DFT results

Hf2InTe4 in P2/m by optB88-vdW => DOS near EF (about ±0.2 eV) 0.411 states/eV per atom
Gd3Fe3AlGa2 in Amm2 by DFT-PBEsol (remark: doubtful) => DOS near EF (about ±0.2 eV) 1.062 states/eV per atom, spin polarization near the Fermi level -7.81 %, max. atomic spin moment ms 6.737 μB
ZrCdMg2 in P4/mmm, tetragonal by HSE12+SOC => computed band-gap energy 0.00 eV
orthorhombic perovskite YGaO3 by DFT-HSE06 => computed band-gap energy 5.76 eV
Fe4SnC2Se in P-6m2 by DFT-PBEsol => E_form 0.09 eV atom⁻¹
Y4OTe5 in C2/m, monoclinic by HISS (remark: doubtful: it relaxed to a cell whose proportions differ from the given one's by over 8%) => CBM effective mass 0.68 mₑ
La4In5S13 in Pbam, orthorhombic by DFT-r2SCAN => bulk modulus K 69 GPa
Sn6H12N3OP in R3m, rhombohedral by HISS+SOC => computed band-gap energy 3.76 eV
Cr8Ru in I4/mmm, tetragonal, biaxial ε∥ = -1.5%, (001) plane by MACE-MPA-0 (machine-learned potential) => mean atomic volume 11.8 Å3/atom
Ru2FeAl in Fm-3m, cubic, biaxial ε∥ = +1.6%, (110) plane by HISS (remark: not the ground state) => DOS near EF (about ±0.2 eV) 0.506 states/eV per atom, spin polarization near the Fermi level -4.89 %, max. atomic spin moment ms 3.503 μB
SrSn2Se3 in Immm by revTPSS => mean atomic volume 28.5 Å3/atom
Rb2LiCrI6 in P-3m1, trigonal by DFT-PBEsol => max. atomic spin moment ms 2.970 μB
Mg5ZnS4Te2 in P3m1, trigonal by DFT-HSE06 => E_form -1.21 eV atom⁻¹
Zr2Co3Ni in R-3m, rhombohedral by EAM (force field) => mean atomic volume 13.8 Å3/atom
Sr2V3O8 in C2/m, monoclinic by SCAN+rVV10 => net spin moment 0.23 μB/atom
Ca4Bi2O in I4/mmm, tetragonal, biaxial ε∥ = +1.5%, (100) plane by PET-OMat-S (machine-learned potential) => energy difference ΔE with respect to the unstrained lattice 3.313 meV/atom, average in-plane normal stress (+ tensile, − compressive) 1.278 GPa
In2Ga5PSb6 in R3m, rhombohedral by PET-OMAD-S (machine-learned potential) => lowest q = 0 optical phonon frequency ν_opt (minus sign if imaginary) 22.64 cm⁻¹
ScNi4Zn in F-43m, +1.5% biaxial strain in the (001) plane by MACE-MPA-0 (machine-learned potential) => mean atomic volume 13.1 Å3/atom
Mn3Co2Ni7 in Pmmm, -0.75% uniaxial strain along [100] by DFT-PBEsol => net spin moment 1.12 μB/atom
C21H12OS2 in P2/c by BEEF-vdW => E_form -0.05 eV atom⁻¹
KIrTe2 in R-3m, rhombohedral by DFT-r2SCAN => second-order elastic constant C33 52.99 GPa, second-order elastic constant C44 21.80 GPa, Voigt-Reuss-Hill Poisson ratio ν_VRH 0.262, longitudinal acoustic velocity (polycrystalline average) 3.466 km/s, transverse sound velocity vt of the polycrystalline aggregate 1.967 km/s, elastic-constant Debye temperature TD 213.9 K
GdSbO4 in I41/a, tetragonal by DFT-r2SCAN => max. atomic spin moment ms 6.939 μB
V2AgO6 in P-1, at 4 GPa by DFT-PBEsol => net spin moment 0.00 μB/atom
Ga3AlN3P in Ima2, orthorhombic by MACE-MPA-0+D3(BJ) (machine-learned potential) => Voigt–Reuss–Hill shear modulus 57.91 GPa, Hill Young's modulus EH 149.1 GPa, maximum zone-centre phonon frequency ω_max of the modelled cell 562.1 cm⁻¹, configurational energy (R3m ordering taken as zero) 5.621 meV/atom, Voigt-Reuss-Hill Poisson ratio ν_VRH 0.287, Vickers hardness HV from an empirical formula 8.745 GPa
xenon (Xe) in Im-3m, cubic by rVV10 => CBM effective mass 0.36 mₑ
LiCaFeO3 in C2, monoclinic by PET-OMat-S (machine-learned potential) => bulk modulus K 101 GPa
BaSr2Mg3O6 in C2, +4.5% shear strain between [100] and [010] by HSE12s => CBM effective mass 0.43 mₑ
Ca2Nb2SnGe in Cmcm, orthorhombic, uniaxial strain ε = +0.5% along [010] by DFT-r2SCAN => computed band-gap energy 0.00 eV
Sc2FeCo3 in R-3m, rhombohedral, biaxial ε∥ = +0.8%, (0001) plane by DFT-r2SCAN => net spin moment 0.85 μB/atom
Sr2Ir2Al7Cd in P2/m, monoclinic by DFT-HSE06 => DOS near EF (about ±0.4 eV) 0.301 states/eV per atom
SrRuTeO6 in P-31m, trigonal by DFT-PBEsol => mean atomic volume 14.4 Å3/atom
CuAsSeTe in R-3m by rSCAN (remark: doubtful: it includes the strain energy of another functional's geometry) => E_form 0.00 eV atom⁻¹